PBEsol+D3(BJ) gives Ba3AsPS8 (P3m1, #156) (remark: doubtful: the cell and its end members may not have kept one structure) a Ba3P2S8–Ba3As2S8 mixing energy (P-3m1 endmembers as reference) of 2.901 meV atom⁻¹.